First-principles data

* Sb₆SeTe₈, ultrathin sheet: HSE12 calculated largest energy gap near the Fermi level 1.123 eV, calculated highest occupied to lowest unoccupied eigenvalue gap 1.123 eV